First-principles data

Formula; Case; Functional; Remark; Transition-state energy relative to the gas-phase reactant [eV]
H2O* → OH* + H* on Cp-precovered Ru(10-15) (1.8 Cp/nm²); periodic surface cell of 1.69 square nanometres; RPBE//rev-vdW-DF2; any barrier to entering the layer is left out; 0.53
the reaction CH3CH2I* → CH2CH2I* + H* on Mo(110) precovered with 5.3 I per nm²; 1.12 nm² cell; r2SCAN+rVV10//rev-vdW-DF2; "the same calculation in rev-vdW-DF2 missed its lab check on clean surfaces' barriers; the barrier may be too high, as the path starts above the reactants' lowest state; any barrier to entering the layer is left out; the saddle is mainly another motion than the bond's breaking; further bonds break past the saddle"; -0.22